Calculated properties

Formula; Symmetry; Method; Remark; Mixing energy relative to CrGa₄ and CrAl₄ in the Im3̄m structure [meV atom⁻¹]
CrAl₂Ga₂; Fmmm, #69; SevenNet-0 (machine-learned potential); doubtful: the cell and its end members may not have kept one structure; -10.03